binary-encounter-Bethe (BEB) theory on Hartree-Fock orbitals with an ωB97M-V threshold gives gaseous La(SiMe3)Cl2 (name: dichloro(trimethylsilyl)lanthanum) (remark: not checked against measurements) an electron-impact total ionization cross section (TICS) at 50 eV of 22.6 Å², an electron-impact total ionization cross section (TICS) at 70 eV of 23.5 Å², an electron-impact total ionization cross section (TICS) at 100 eV of 22.4 Å², an electron-impact total ionization cross section (TICS) at 200 eV of 17.2 Å², an electron-impact total ionization cross section (TICS) at 500 eV of 9.82 Å² and an electron-impact total ionization cross section (TICS) at 1000 eV of 5.88 Å².
HSE06-D3(BJ)//r2SCAN+rVV10 gives the etch step (*Si)Si(OH)3 + H2O2(g) → *Si(OH) + Si(OH)4(g) (H2O2 breaking the last Si-Si back bond; once the site has reacted with 2 H2O) on Si(110) surface with each topmost Si atom bonded to one H atom (in-plane cell area of 1.25 nm²) (remark: its k-points omit Γ, so the gap may be too wide) a calculated band gap of the thin slab before the reaction step, including surface states of 2.50 eV, a slab valence band maximum (VBM) including surface states, relative to vacuum, before reaction of -5.47 eV, an E_LUMO − E_vac of the slab before reaction of -2.96 eV and a calculated E_gap (thin slab, incl. surface states, TS) of 2.25 eV.
transition-state theory on PBEsol gives Nb adatom at a close-packed Rh(100) step (remark: the same calculation in r2SCAN+rVV10 missed its lab check on barriers) a k_terrace per path for hopping (T = 25 °C) of 1.3e-07 s⁻¹, a k_terrace per path for hopping (T = 100 °C) of 0.00099 s⁻¹, a k_terrace per path for hopping (T = 250 °C) of 26 s⁻¹ and a k_terrace per path for hopping (T = 400 °C) of 7100 s⁻¹.
r2SCAN+rVV10 gives a surface O atom (bonded to H and Hf, and to Hf of the adsorbate; accepting an H bond from O; 0.3 Å below the adsorbate-free surface's top heavy atom) beside intact adsorbed Hf(NEtMe)4 on hydroxylated monoclinic HfO2(-111), with 2.3 terminal OH, 2.3 bridging OH and 2.3 H2O per nm² (coverage 0.76 per nm²) (remark: at best metastable, as a reacted form is lower; a bond of the surface opens) a bonded O–H distance of 0.97 Å, a bonded O–Hf distance of 2.18 Å, an oxygen–hafnium bond distance to the adsorbate of 2.37 Å and a hydrogen-bond distance to the H of the donor O–H group of 1.66 Å.
TASK on r2SCAN geometries predicts that GaSb (F-43m) with S on 6.25% of the Sb sites (1.1×10²¹ cm⁻³) (periodic array of neutral dopants, at the undoped r2SCAN+rVV10 lattice, no spin-orbit coupling) (remark: not checked against measurements) has a height of the Fermi level above the conduction band bottom for rigid-band doping of the pure crystal to the same free-electron density of 0.700 eV and a Fermi-level DOS of the undoped crystal in the rigid-band approximation (RBA) at the same electron density n of 5.5e+21 per eV per cm³.
rev-vdW-DF2 predicts that cleavage of hydrogen from surface-bound CH3NH, with CH2NH and H both staying adsorbed, on Ni2Al3(10-11) terminated by aluminum (remark: not checked against measurements) has an energy of reaction with all species adsorbed separately of 0.06 eV.
ωB97X-D3(BJ) gives the gas-phase protolysis Mo(CH2CHCH2)Cp(CO)2 + HN(CH3)2 → Mo(N(CH3)2)Cp(CO)2 + CH3CHCH2 a length of the reacting Mo–C bond in the first reactant of 2.20 Å, a Mo-C Mayer BO (reacting bond, reactant 1) of 1.98, a Hirshfeld charge of Mo in the first reactant of 0.38 e, a length of the reacting H–N bond in the second reactant of 1.01 Å and a Mayer bond order of the reacting H-N bond in the second reactant of 0.98.
DFT (r2SCAN) predicts that VSi2 (P6222) (C40 structure, in tension along [0001], other stresses relaxed) (remark: run without spin, though a magnetic state lies lower at the highest stress) has a bond length d of the most stretched Si–Si pair at a tensile strain of 12.5% of 2.686 Å, a bond length d of the most stretched Si–Si pair at a tensile strain of 15% of 2.732 Å, a bond length d of the most stretched Si–Si pair at a tensile strain of 17.5% of 2.779 Å, a bond length d of the most stretched Si–Si pair at a tensile strain of 20% of 2.825 Å, a bond length d of the most stretched Si–Si pair at a tensile strain of 22.5% of 2.872 Å and a bond length d of the most stretched Si–Si pair at a tensile strain of 25% of 2.919 Å.
DFT (r2SCAN) gives an ordered alloy with Al substituting for 1 of 16 W atoms in wolfram (W) (Im-3m) (neutral W15Al supercell, space group Pm-3m, uniaxial tension along [100], transverse stresses relaxed) a volume strain ε_V in tension at ε = 15% of 4.6 % and a volume strain ε_V in tension at ε = 17.5% of 4.7 %.
r2SCAN with semicore states predicts that a Zn atom (bonded to 4 O at 1.90 to 2.06 Å) in amorphous Ga-Zn oxide (Ga:Zn = 1:5) (defect-free, quenched sample 3) (remark: such values missed their lab check; a learned potential made the glass) has a ⁶⁷Zn quadrupolar coupling constant C_Q of -18.1 MHz.
DFT (r2SCAN) gives a Ga atom (with a share of the trapped electrons; neighbours O at 1.87, 1.88 and 1.97 Å; nearest metal In at 2.67 Å; 1.79 Å from the defect) at an O vacancy holding one H (charge -1; as H on metal; the missing O was bonded to 1 In and 2 Ga; nearest metals In at 1.8 Å, Ga at 1.8 Å, Ga at 2.4 Å, Zn at 2.8 Å and In at 2.9 Å) in amorphous mixed oxide of indium, gallium and zinc in the atomic proportions 2:3:1 (remark: a learned potential made the glass; metals trap two of the electrons, and in HSE06 such forms are almost never as stable as charge +1) an additional s electron count in the atom's sphere compared with its defect-free value of 0.08.
PBEsol on HSE06 geometries gives the C-S pair (C_O–S_O) in α-quartz silicon(IV) oxide (P3221) (charge +1, spin 1/2, about C1 symmetry, nucleus: Si with 3 O at 1.60 to 1.64 Å and 1 C at 1.86 Å, 1.86 Å from the atom with the most spin) (remark: the isotropic part lacks core polarization) an A_iso(²⁹Si) of 24.4 MHz and an axial component b of the ²⁹Si hyperfine tensor (A∥ = a + 2b) of -2.24 MHz.